Simulation summary

hydroxylated monoclinic ZrO2(001), with 7.5 bridging OH per nm², surface O atom (bonded to H and 2 Zr, and to Zr of the adsorbate; level with the adsorbate-free surface's top heavy atom) beside the adsorbed product of the step O-H* + Zr(NMe2)4 → O-Zr(NMe2)3* + HNMe2, coverage 0.93 per nm²
functional: PBEsol ΔSCF on r2SCAN+rVV10 geometries
remark: its lab check passed, but had no case like this; the product may have lower forms
O 1s binding energy (referenced to the vacuum level of the adsorbate-free surface, calibrated to one measured line): 536.84 eV
oxygen 1s core-electron binding energy shift (ΔCEBE) from the same level in the substrate: 1.71 eV

wurtzite Al₀.₆₇Sc₀.₃₃N(0001) thin-film capacitor with its top and bottom W(110) electrodes shorted together, 8 cation planes thick, ordered alloy with zigzag chains of the rarer cation, bcc W strained to fit the film, abrupt single-domain model, with 1 N added for each outermost cation at its top interface, at the top electrode
functional: TASK on r2SCAN+rVV10 geometries
remark: the same calculation in r2SCAN+rVV10 missed its lab check; an electrode reconstructed; includes any change in the interface's bonding
change in electron barrier height on polarisation reversal (pointing away from the electrode minus towards it): 0.58 eV

the reaction Pt(CH3)* → Pt(CH2)* + H* on Pt(111)
functional: r2SCAN+rVV10//rev-vdW-DF2
remark: the same calculation in rev-vdW-DF2 missed its lab check; the barrier may be too low, as DFT didn't follow the whole path
E_TS − E_IS, with the adsorbed reactant as initial state: 0.79 eV

one Br atom on a suspended h-BN monolayer with a N-centred tetravacancy (the N and its three nearest neighbours removed)
functional: RPBE-D3(0) on r2SCAN+rVV10 geometries
remark: r2SCAN+rVV10 missed the one such barrier measured; bonds of the sheet break open; the top is no saddle, but the path's highest minimum; a trap on the path costs more to leave; only between two bound sites, not for getting free; leaving the opening costs more; partly strain, at r2SCAN+rVV10's lattice constant
through-sheet diffusion barrier measured from the landing position: 0.00 eV

interstitially incorporated O close to where an amorphous Al₂O₃ film meets bixbyite-phase In₂O₃(001), 0.4 Å into the amorphous Al2O3 from interface 2, bonded to 2 Al + 1 In at charge +2, bonded to 4 Al at charge -2
functional: HSE06 hybrid DFT
remark: one site in one model; a metastable level; the defect moves or rebonds away from this site; its depth differs with its charge; this method missed its lab check
thermodynamic charge transition level ε(0/-1) above the valence-band maximum of bixbyite In₂O₃: 2.55 eV
transition level below conduction band of bixbyite In2O3 (0/-1): 0.05 eV
E(0/-1) − E_V, with E_V of amorphous Al₂O₃: 2.17 eV
depth of the (0/-1) defect level below the conduction band edge of amorphous Al₂O₃: 3.27 eV
thermodynamic charge transition level ε(-1/-2) above the valence-band maximum of bixbyite In₂O₃: 2.33 eV
transition level below conduction band of bixbyite In2O3 (-1/-2): 0.28 eV

C in Fd-3m, Ge on C's site next to interstitial C, charge +1, spin 1/2, about C1 symmetry, nucleus: C with 4 C at 1.50 to 1.56 Å, 2.28 Å from the atom with the most spin
functional: PBEsol on HSE06 geometries
carbon-13 contact hyperfine coupling: 21.9 MHz
¹³C anisotropic hyperfine parameter b (A∥ = a + 2b): 4.39 MHz
local spin population from Voronoi analysis: 0.034 electrons

GaN, Ca_Ga–Ge_Ga pair, charge +1, spin 1/2, about C1 symmetry, nucleus: Ga with 4 N at 1.92 to 1.96 Å, 1.96 Å from the atom with the most spin, the lower in isotropic coupling's size of 2 such
functional: HSE06 hybrid DFT
e²qQ/h for ⁶⁹Ga: 21.7 MHz
η_Q: 0.40
local spin population from Voronoi analysis: -0.008 electrons
site-projected net spin of s character (PAW sphere): -0.006 electrons
spin-up minus spin-down p occupation in the atom's PAW sphere: -0.011 electrons
d-orbital spin population in the atom's PAW sphere: 0.008 electrons

ZnO, In_Zn–V_O pair, net spin 1 μB at charge +2 and 0 μB at charge +1
functional: DD-r2SCAN
remark: one charge is never the lowest (negative U); the pair isn't bound at some charges; from an extrapolated curve; such barriers missed their lab check, and real ones can be far lower
E_b,p (classical, CC diagram, q = +1 before capture): 0.00 eV

diamond cubic Si in Fd-3m, Au on Si's site next to Sb on Si's site, charge +1, spin 1/2, about Cs symmetry, nucleus: Si with 3 Si at 2.31 to 2.40 Å and 1 Au at 2.41 Å, 4.02 Å from the atom with the most spin, mean of 2 alike
functional: HSE06 hybrid DFT
remark: the ground state is unsure
local spin population from Voronoi analysis: 0.057 electrons
site-projected net spin of s character (PAW sphere): 0.002 electrons
spin-up minus spin-down p occupation in the atom's PAW sphere: 0.018 electrons
d-orbital spin population in the atom's PAW sphere: 0.003 electrons

amorphous mixed oxide of indium, gallium and zinc in the atomic proportions 1:2:1, O atom (bonded to 2 Ga and 1 Zn; to 1 In, 2 Ga and 1 Zn without the defect; 2.76 Å from the defect) at interstitial H (charge -1; as a hydroxyl; nearest metals Ga at 2.4 Å, Ga at 2.4 Å, In at 2.8 Å, Ga at 2.9 Å and Ga at 3.0 Å)
functional: HSE06 on r2SCAN geometries
remark: such values missed their lab check; a learned potential made the glass; it may ionize in a larger cell; metals trap two of the electrons, and in HSE06 such forms are almost never as stable as charge +1; includes a lasting rearrangement of the glass
¹⁷O NMR quadrupolar coupling parameter C_Q: 5.29 MHz

the gas-phase dissociative ionization e⁻ + Cu(thd)2 → Cu(thd)⁺ + thd + 2 e⁻, thd: 2,2,6,6-tetramethyl-3,5-heptanedionato
functional: r2SCAN-D4//ωB97X-D3(BJ)
remark: not checked against measurements
0 K thermochemical threshold energy: 10.62 eV

I loss from adsorbed AlI₃ to give AlI₂* and I* on the Al/Co termination of CoAl(110) after preadsorption of 6.6 Cl atoms nm⁻², 0.91 nm² cell
functional: r2SCAN+rVV10//rev-vdW-DF2
remark: the same calculation in rev-vdW-DF2 missed its lab check on clean surfaces' barriers; the energy of spin polarization is rev-vdW-DF2's; the layer rearranges into a higher form than its reference, and a lower one may exist; the saddle has no imaginary mode on a rigid slab; the slab's lower magnetic state isn't used
E_TS − E_IS, with the adsorbed reactant as initial state: 0.92 eV

Ti₂AlC in P6₃/mmc, MAX-phase structure, in tension along [10-10], other stresses relaxed
functional: r2SCAN meta-GGA
minimum acoustic wave modulus ρv_min² (10% strain in tension): 80.7 GPa
minimum acoustic wave modulus ρv_min² (12.5% strain in tension): 64.0 GPa

TiAl in P4/mmm, free-standing (111) nanofilm (thickness 1.16 nm), indices of the four-atom cell, 5 atomic layers, 300 K, current along [1-10]
functional: RPBE on rescaled r2SCAN geometries
remark: not checked against measurements
G_ball/W: 7.44 G₀/nm
specific ballistic conductance G_b/A: 0.493 ×10¹⁵ S/m²
specific ballistic conductance (G/A) divided by its bulk value: 0.585
fraction of bulk conductivity at the same constant scattering time: 0.412
relative contribution of the majority spin channel to the total ballistic conductance: 50 %

amorphous mixed oxide of indium, gallium and zinc in the atomic proportions 1:3:6, O atom (bonded to 1 Ga and 2 Zn at 1.83 to 1.97 Å) (the higher in coupling of 2 such), defect-free, quenched sample 8
functional: LAK on r2SCAN geometries
remark: such values missed their lab check; a learned potential made the glass
¹⁷O NMR quadrupolar coupling parameter C_Q: 3.87 MHz

rutile GeO2 (P42/mnm) with F on 3.12% of the O sites (2.2×10²¹ cm⁻³), periodic array of neutral dopants, at the undoped r2SCAN lattice, no spin-orbit coupling
functional: TASK on r2SCAN geometries
remark: not checked against measurements
E_F relative to the CB edge (undoped host, equal number of excess electrons, jellium countercharge): 1.501 eV

gaseous Hf(vinyl)(NMe2)3, name: tris(dimethylamido)(vinyl)hafnium
functional: ωB97M-V//ωB97X-D3(BJ)
remark: not checked against measurements; the ion is at best metastable
adiabatic electron affinity EA_ad: -0.39 eV
anion vertical electron detachment energy (VEDE): 0.23 eV

CH₂(ads) → CH(ads) + H(ads) on Al/Cu-terminated θ-CuAl₂(101)
functional: rev-vdW-DF2
remark: this method missed its lab check
E_TS − E_IS, with the adsorbed reactant as initial state: 1.15 eV

amorphous InGaZnO₄ with an amorphous SiO₂ overlayer, O atom (bonded to 1 H at 0.97 Å, 1 Ga at 1.89 Å and 1 In at 2.22 Å; bonded to the added H; 6.3 Å into the amorphous InGaZnO4 from the interface) at C on O's site with added H (charge +7; 4.5 Å into the amorphous InGaZnO4 from the interface) in a stack
functional: r2SCAN ΔSCF on HSE06 geometries
remark: atoms' shifts narrowly missed their lab check; one small model of the interface; includes a wider rearrangement of the stack; an unsure alignment; atoms move off their sites
core-level shift (CLS) of O 1s from its mean binding energy inside the pristine (defect-free) amorphous InGaZnO₄: 1.99 eV

reaction Ru(EtCp)2* → Ru(cyclo[C(CH2CH3)CCHCHCH])(EtCp)* + H* on Ru(10-15) precovered with 5.9 O per nm², 1.69 nm² cell
functional: RPBE//rev-vdW-DF2
remark: the layer rearranges into a higher form than its reference, and a lower one may exist; the search may have missed a lower arrangement of the layer
E_TS relative to the gas-phase reactant: 1.41 eV

α-Al₂O₃, Rh_Al, charge +2, spin 1, about C1 symmetry, nucleus: O with 3 Al at 1.90 to 2.08 Å and 1 Rh at 1.95 Å, 1.95 Å from the atom with the most spin
functional: HSE06 hybrid DFT
isotropic ¹⁷O HFCC: -3.40 MHz
anisotropic ¹⁷O hyperfine coupling constant b (A∥ = a + 2b): -5.68 MHz
¹⁷O nuclear quadrupole coupling e²Qq/h: -5.03 MHz
η_Q: 0.43
local spin population from Voronoi analysis: 0.049 electrons
site-projected net spin of s character (PAW sphere): 0.001 electrons

ferroelectric LiNbO₃, B_Nb
functional: r2SCAN with HSE06 band edges
remark: the host's gap is unsure; the carriers probably lie mostly on the host's atoms
transition level (3+/2−) above E_v: 1.91 eV
transition level (3+/2−) below E_c: 3.12 eV

the reaction SiH3SiH* → SiH3* + SiH* on Sc/Si-terminated ScSi(010) (axes c < a < b)
functional: rev-vdW-DF2
remark: this method missed its lab check; the saddle has no imaginary mode on a rigid slab
E_TS − E_IS, with the adsorbed reactant as initial state: 0.31 eV

hafnon (HfSiO₄), Ti_Hf–V_Si pair, charge -1, spin 1/2, about C2v symmetry, nucleus: Si with 4 O at 1.62 to 1.64 Å, 3.36 Å from the atom with the most spin, mean of 2 alike
functional: PBEsol on HSE06 geometries
remark: the isotropic part lacks core polarization
²⁹Si isotropic hf coupling (A_xx + A_yy + A_zz)/3: 0.39 MHz
b(²⁹Si) (A∥ = a + 2b): -0.36 MHz